DFT results

r2SCAN+D3(BJ)+SOC gives As incorporated on the P sublattice (AsP) (8-fold site) in P₂Sc₃ [No. 62] (12.5% As-doped) a near-Fermi-level density of states (DOS, window half-width ≈ 0.4 eV) of 0.683 states/eV per atom. SevenNet-0 (machine-learned potential) gives pyrite-type tin dioxide an E_f of -1.58 eV/atom. Measurements on SnO2 (rutile, P42/mnm) find a formation enthalpy of -138.8 kcal/mol.